Calculated properties

Q: What does SevenNet-0 (machine-learned potential) give for a nanosheet of UWO₄F₄ (remark: doubtful: the cell and its end members may not have kept one structure)?
A: The ΔE_mix vs. isostructural 2D UO₂F₂ and 2D WO₂F₂ is -40.85 meV atom⁻¹.